Computed values

With RPBE on rescaled rev-vdW-DF2 geometries, we obtain for a single As-for-Ni substitution in the top atomic plane of a ferromagnetic Ni(100) slab (remark: the same calculation in rev-vdW-DF2 missed its lab check on pure metals) an As-for-Ni substitutional energy with μ(As) = E(AsH3, gas) − (3/2)E(H2, gas) and μ(Ni) = E(FM bulk Ni) per atom of -1.97 eV and a ΔE_seg (this site minus the equivalent site at 5.2 Å depth) of -1.17 eV.

Calculations on Ag in place of one Mo atom 5.2 Å below the Mo(111) surface with rev-vdW-DF2 (remark: this method missed its lab check on pure metals) yield a formation energy of substitutional Ag on the Mo site (referenced to the elemental solids) of 2.16 eV.

Calculations on W-site Zn in amorphous W39Si23N38 (mean value over the sites sampled) with PBEsol on r2SCAN geometries (remark: not checked against measurements; a learned potential made the glass) yield a substitutional defect formation energy (bulk Zn and bulk W reservoirs) of 0.56 eV.

With BEEF-vdW on rescaled rev-vdW-DF2 geometries, we obtain for Pd in place of one Al atom 4.7 Å below the Al(111) surface (remark: the same calculation in rev-vdW-DF2 missed its lab check on pure metals) a formation energy of substitutional Pd on the Al site (referenced to the elemental solids) of -1.40 eV.

With BEEF-vdW on rescaled rev-vdW-DF2 geometries, we obtain for Sn_Si in NiSi(010) (Ni/Si-terminated, site depth 3.3 Å) (c > a > b cell setting) (remark: the same calculation in rev-vdW-DF2 missed its lab check on pure metals) a substitution energy E_sub (Sn from solid α-Sn, Si to solid Si) of 1.27 eV and a ΔE_seg (this site minus the equivalent site at 5.0 Å depth) of -0.12 eV.

With PBEsol on r2SCAN geometries, we obtain for Ta on Hf's site in amorphous Hf41Si11N48 (mean over sites) (remark: not checked against measurements; a learned potential made the glass) a substitutional defect formation energy (bulk Ta and bulk Hf reservoirs) of 1.34 eV.

With r2SCAN meta-GGA, we obtain for W-site Pt in amorphous W50Si20N30 (mean value over the sites sampled) (remark: not checked against measurements; a learned potential made the glass) a substitutional defect formation energy (bulk Pt and bulk W reservoirs) of 0.45 eV.

With r2SCAN meta-GGA, we obtain for Ti-site La in amorphous Ti38B25N37 (mean value over the sites sampled) (remark: not checked against measurements; a learned potential made the glass) a substitutional defect formation energy (bulk La and bulk Ti reservoirs) of 2.27 eV.

Calculations on H substituting for one Mo atom at a depth of 0.6 Å in Si-terminated Mo3Si(110) (H at the side of the vacancy, vacancy formation included) with RPBE on rescaled rev-vdW-DF2 geometries (remark: the same calculation in rev-vdW-DF2 missed its lab check on pure metals) yield a defect formation energy of substitutional H at Mo site, referenced to gaseous ½ H2 and elemental solid Mo of 1.70 eV and a ΔE_seg (this site minus the equivalent site at 4.1 Å depth) of -0.43 eV.

Calculations on substitutional Sn replacing one Si atom at a depth of 2.7 Å beneath the Si-terminated hexagonal MoSi2(10-11) surface with BEEF-vdW on rescaled rev-vdW-DF2 geometries (remark: the same calculation in rev-vdW-DF2 missed its lab check on pure metals) yield a substitution energy E_sub (Sn from solid α-Sn, Si to solid Si) of 2.02 eV and a ΔE_seg (this site minus the equivalent site at 4.5 Å depth) of -0.18 eV.

Calculations on Zr in place of one Ti atom 0.2 Å below the TiN(100) surface with r2SCAN+rVV10 on rescaled rev-vdW-DF2 geometries (remark: the same calculation in rev-vdW-DF2 missed its lab check on pure metals) yield a formation energy of substitutional Zr on the Ti site (referenced to the elemental solids) of -0.07 eV and a ΔE_seg (this site minus the equivalent site at 4.2 Å depth) of -0.64 eV.

Calculations on substitutional Pd on a top-layer Si site of the Ru/Si-terminated CsCl-structure RuSi(110) surface with RPBE on rescaled rev-vdW-DF2 geometries (remark: the same calculation in rev-vdW-DF2 missed its lab check on pure metals) yield a formation energy of substitutional Pd on the Si site (referenced to the elemental solids) of 1.24 eV and a ΔE_seg (this site minus the equivalent site at 4.2 Å depth) of -1.04 eV.

Calculations on Zr in place of one Ru atom 2.3 Å below the stepped Ru(10-15) surface with rev-vdW-DF2 (remark: this method missed its lab check on pure metals) yield a formation energy of substitutional Zr on the Ru site (referenced to the elemental solids) of -0.82 eV and a ΔE_seg (this site minus the equivalent site at 3.9 Å depth) of -0.21 eV.

With RPBE on rescaled rev-vdW-DF2 geometries, we obtain for Mg_Sc in ScSi(010) (Sc-terminated, top-plane site) (axes c < a < b) (remark: the same calculation in rev-vdW-DF2 missed its lab check on pure metals) a formation energy of substitutional Mg on the Sc site (referenced to the elemental solids) of 1.19 eV.

Calculations on Ga_Si in TiSi(210) (Si/Ti-terminated, site depth 5.0 Å) (lattice parameters b < c < a) with rev-vdW-DF2 (remark: this method missed its lab check on pure metals) yield an energy change on replacing one silicon atom with gallium drawn from gaseous GaH3 less 3/2 H2, the removed atom going to solid silicon of -0.89 eV.

Calculations on Ir_Si in CoSi(100) (Co/Si-terminated, site depth 3.0 Å) with r2SCAN+rVV10 on rescaled rev-vdW-DF2 geometries (remark: the same calculation in rev-vdW-DF2 missed its lab check on pure metals; the slab may have a lower magnetic state; the clean slab may be magnetic) yield a formation energy of substitutional Ir on the Si site (referenced to the elemental solids) of 2.67 eV.